Calculated properties

Compound; Space group; System; Method; Density of states within about 0.2 eV of the Fermi level [states/eV per atom]; Spin polarisation near the Fermi level [%]; Largest spin moment on one atom [μB]
MgCo2Al3; P4/mmm; keeping the MgRu2Al3 lattice; SCAN; 0.306; 14.49; 0.887